Calculated properties

Within SevenNet-l3i5 (machine-learned potential), HfWO4 in Pc, #7 is found to have a lowest ω_opt(Γ) (< 0 if imaginary) of 86.95 cm^-1.